Computed values

P42/mnm MoO2(100) on Fm-3m Pt(111), fit 2 was studied in r2SCAN+rVV10, where its work of separation equals 1.91 J/m², its shortest distance across equals 2.01 Å and its contact potential equals 0.302 eV.
Within r2SCAN+rVV10, SrRuO$_{3}$(010)/NdOBr(001) (remark: this method failed a lab check: work of separation) is found to have a work of separation of 0.676 J/m².
P63/mmc InGaO3(0001) on Pbam Bi2Al4O9(100) was studied in r2SCAN+rVV10, where its work of separation equals 0.972 J/m², its shortest distance across equals 1.79 Å and its interface dipole equals 0.789 eV.
Ba$_{4}$As$_{2}$O(001)/MgS(100) was studied in r2SCAN+rVV10, where its work of separation equals 0.590 J/m², its shortest distance across equals 2.75 Å and its interface dipole equals -2.02 eV.
P-3m1 Ge2Sb2Te5(0001) on P43212 ZnP2(001) was studied in r2SCAN+rVV10, where its work of separation equals 0.363 J/m², its shortest distance across equals 2.81 Å and its interface dipole equals -0.223 eV.
the Al$_{2}$Te$_{3}$ bilayer was studied in r2SCAN+rVV10 (remark: this method failed a lab check: work of separation), where its work of separation equals 0.212 J/m².
TbAs(100)/NaYS$_{2}$(10$\bar{1}$4) was studied in r2SCAN+rVV10 (remark: this method failed a lab check: work of separation), where its work of separation equals 1.41 J/m².
ErSb(100)/NiO(100) was studied in r2SCAN+rVV10 (remark: this method failed a lab check: work of separation), where its work of separation equals 1.30 J/m².
Pt(111)/GaO$_{2}$H(100) was studied in r2SCAN+rVV10 (remark: this method failed a lab check: work of separation), where its work of separation equals 0.564 J/m².
Within r2SCAN+rVV10, the interface between Ga(010) and Ta-terminated TaN(10$\bar{1}$2) (tungsten carbide type) is found to have a work of separation of 3.27 J/m², a work of adhesion (at most twice the metal's surface energy) of 2.64 J/m², a contact angle of 0 degrees and a spacing of 1.10 Å.
Within r2SCAN+rVV10, F-43m BAs(111)B on P3121 BiPO4(0001) is found to have a work of separation of 1.23 J/m², a shortest distance across of 1.40 Å and an interface dipole of 1.58 eV.
Within r2SCAN+rVV10, TiB(001)/Y$_{2}$BiO$_{2}$(001) is found to have a work of separation of 2.35 J/m², a shortest distance across of 2.39 Å and a contact potential of -1.21 eV.
Within r2SCAN+rVV10, P63/mmc Hf(10-10) on Pm-3m LaPb3(100) is found to have a work of separation of 2.42 J/m², a shortest distance across of 2.85 Å and a contact potential of -0.176 eV.
SnO(001)/SnSb$_{2}$Te$_{4}$(0001) was studied in r2SCAN+rVV10, where its work of separation equals 0.287 J/m², its shortest distance across equals 3.95 Å and its interface dipole equals -0.276 eV.
the interface between RuAl(110) and bixbyite-structured Sc$_{2}$O$_{3}$(110) was studied in r2SCAN+rVV10 (remark: this method failed a lab check: a work of adhesion's change between two substrates), where its work of separation equals 1.34 J/m², its work of adhesion (at most twice the metal's surface energy) equals 1.34 J/m² and its contact angle equals 120 degrees.
Within r2SCAN+rVV10, RuAl(100)/TiGe$_{2}$(001), coincidence cell 4 is found to have a work of separation of 5.10 J/m², a shortest distance across of 2.27 Å and a contact potential of 0.355 eV.